{"formula": "magnesium aluminum oxide spinel", "case": "Se_O", "xc": "r²SCAN", "closest selenium–oxygen distance, charge state +4 [Å]": 1.84, "selenium displacement from the lattice site in the +4 charge state [Å]": 1.24, "closest selenium–aluminum distance, charge state +1 [Å]": 2.38, "selenium displacement from the lattice site in the +1 charge state [Å]": 0.58}